Computed values

With ωB97M-V//ωB97X-D3(BJ), we obtain for the GaH2(AsH3)⁻ + H dissociation channel of gas-phase GaH3(AsH3)⁻ (a loose complex of fragments) (remark: not checked against measurements) a D(0 K) of 2.83 eV.

With r2SCAN + Boltzmann transport with a constant mean free path, we obtain for hexagonal LuPtSn in P-62m (DFT-r2SCAN optimised crystal structure) (remark: this method missed its lab check; so anisotropic that a polycrystal's value can lie far from the mean) an ordinary low-field Hall coefficient RH for B ∥ a at 295 K (negative for electrons) of 3.48 ×10⁻¹⁰ m³/C, a 295 K low-field ordinary Hall coefficient (B along c, electrons negative, holes positive) of 28.1 ×10⁻¹⁰ m³/C and an ordinary RH at 295 K (low-field limit, directional average, negative if electron-like) of 11.7 ×10⁻¹⁰ m³/C.

With r2SCAN+rVV10, we obtain for polar Pca2₁ ZrO2 with cation-site fractions of 6.25% Sr and 6.25% Mo (at zero stress, single quasirandom Zr28Sr2Mo2O64 supercell without domain walls, tensor axes: 1 long axis, 3 along P (P = 0 in fluorite)) (remark: not checked against measurements; uncertain, as one strain is very soft; functionals disagree widely) a piezoelectric charge constant d33 of -5.5 pm/V.

With transition-state theory on rev-vdW-DF2//r2SCAN+rVV10, we obtain for the reaction O-H* + HfCp(NMe2)3 → O-Hf(C5H5)(NMe2)2* + HNMe2 (HfCp(NMe2)3 = (cyclopentadienyl)tris(dimethylamido)hafnium) at a full inhibitor layer of 3-hexyne (bound by hexyne + H* → C6H11*; 2.5 per nm²), less one molecule per cell, on amorphous HfO2 with 6.7×10¹⁴ OH/cm² (surface cell area 1.19 nm², p = 10 Pa) (remark: not checked against measurements; one patch of a glass that a learned potential made; with estimated vibrations) an Arrhenius activation energy Ea with the adsorbed state as initial state, T = 250 °C of 0.74 eV, a lg(k/s⁻¹) for the reaction starting from the adsorbed state, 250 °C of 4.3 and a base-10 logarithm of the reactive sticking coefficient, 250 °C of -7.1.

With r2SCAN with semicore states, we obtain for an O atom (bonded to 3 In at 2.11 to 2.14 Å) in am-In2O3 (quenched sample no. 1, free of defects) (remark: such values missed their lab check; a learned potential made the glass) a C_Q(¹⁷O) of 4.78 MHz.

With r²SCAN, we obtain for polar Pca2₁ HfO2 with cation-site fractions of 6.25% Lu and 6.25% Nb (zero external stress, random alloy modelled by one Hf28Lu2Nb2O64 SQS) (remark: not checked against measurements) an ε∞ (mean) of 4.80.

With DD-r2SCAN, we obtain for the H interstitial in diamond cubic Si in Fd-3m (M_tot = 0 μ_B at q = +1, M_tot = 1 μ_B at q = 0) (remark: one charge is never the lowest (negative U); from an extrapolated curve; such barriers missed their lab check, and real ones can be far lower) a classical e⁻ capture barrier (CCD curve crossing, q_initial = +1) of 0.47 eV.

With ωB97M-V//r2SCAN+rVV10, we obtain for the ligand transfer O* + COCl2 → O-COCl* + Cl*, which hands Cl to a top Mo atom (originally bonded to 6 O) on bare (010) surface of α-MoO3 (cell area 1.29 nm²) (remark: not checked against measurements; the slab may be too thin) an adsorption energy of the reactant in the initial state, negative when bound of -0.36 eV and an E(product) − E(separated reactants) of 0.50 eV.

Calculations on a surface Mo atom (bonded to 10 Mo, and to N of the adsorbate; 0.1 Å above the adsorbate-free surface's top heavy atom; one of 2 alike) beside intact adsorbed N2H4 on Mo(110) (clean surface) (surface concentration Γ = 0.89 nm⁻²) with r2SCAN+rVV10 yield a length of the shortest molybdenum–molybdenum bond of 2.67 Å, a longest Mo-Mo bond distance of 3.19 Å and a bond length between surface Mo and adsorbate N of 2.29 Å.

Calculations on Ti on Si's site in TiSi2 in Cmcm (site of multiplicity 4 and symmetry m2m, lowest such form found) with r2SCAN + dilute-defect thermodynamics (remark: not checked against measurements) yield an Arrhenius formation energy at 300 °C at exact stoichiometry of 2.36 eV, an Arrhenius formation energy at 300 °C in Si-rich material (0.2 at.% excess Si) of 3.71 eV and an Arrhenius formation energy at 300 °C in Ti-rich material (0.2 at.% excess Ti) of -0.15 eV.

With rev-vdW-DF2//r2SCAN+rVV10, we obtain for MgCp2 adsorbed on bare monoclinic ZrO2(-111) (molecular adsorption, coverage 0.75 nm⁻²) (remark: not checked against measurements; partly dissociated, with a bond stretched by over 18%) an energy of adsorption, negative when adsorption is favorable of -1.80 eV.

With rev-vdW-DF2//r2SCAN+rVV10, we obtain for the etch step *RhBr2 + *Br → RhBr3(g) (the Rh is an adatom, and takes Br from the terrace) on Rh(111) with its terrace covered by 1.0 Br per nm² (cell area 0.99 nm²) (remark: not checked against measurements; a higher saddle may lie on the way; its electronic state is in doubt; r2SCAN+rVV10's magnetism here may be an artefact; the open-shell product is less sure) a maximum energy climb along the path through desorption, from any state to a later one of 5.64 eV.

Calculations on Co on the Cd site in zinc-blende CdS with r²SCAN yield a cobalt Bader net charge at a total defect charge of +1 of 1.08 e and a cobalt Bader net charge at a total defect charge of 0 of 0.99 e.

Calculations on an O atom (bonded to C, and to Ir of the surface) of intact adsorbed EtCOOH on bare Ir(111) (coverage 0.98 per nm²) with RPBE ΔSCF on r2SCAN+rVV10 geometries (remark: not checked against measurements) yield a core-level O 1s binding-energy shift (relative to O bonded to C in gaseous EtCOOH, after adding the adsorbate-free surface's work function) of -0.55 eV.

Calculations on the reaction MoCp2H2 → MoH(C5H5)2* + H* (MoCp2H2 = bis(cyclopentadienyl)dihydridomolybdenum) on amorphous WO3, OH coverage 4.1 nm⁻² (native WOx model) (surface cell area 1.46 nm², p = 10 Pa) with transition-state theory on rev-vdW-DF2//r2SCAN+rVV10 (remark: this method missed its lab check on sticking probabilities; a higher saddle may lie on the way; an unconfirmed saddle; one patch of a glass that a learned potential made; the product can fall back, so it assumes a further step that takes 1 s; with estimated vibrations) yield a log10 of the site-normalized net reaction rate in s⁻¹ at 150 °C, with competing channels neglected of -9.2, a log10 of the site-normalized net reaction rate in s⁻¹ at 250 °C, with competing channels neglected of -10.1, a log10 of the site-normalized net reaction rate in s⁻¹ at 350 °C, with competing channels neglected of -10.8 and a log10 of the site-normalized net reaction rate in s⁻¹ at 450 °C, with competing channels neglected of -11.3.

With r²SCAN, we obtain for an O atom (bonded to 3 In and 1 Ga; 2.44 Å from the defect) at interstitial H (charge -1; as H on metal; nearest metals Zn at 1.7 Å, In at 1.8 Å, In at 2.4 Å, In at 3.1 Å and Zn at 3.6 Å) in In-Ga-Zn oxide (amorphous, 2:1:2 metal atomic ratio) (remark: not checked against measurements; a learned potential made the glass; usually not the lowest form at this charge; without the cell's charged background, about 0.2 eV higher per unit of positive charge; with the core hole its sign may differ) a ΔEB(O 1s, initial state) with respect to the pristine-film O average of 0.39 eV and an initial-state O 1s core-level shift (CLS) from the same atom's binding energy in the pristine structure of -0.04 eV.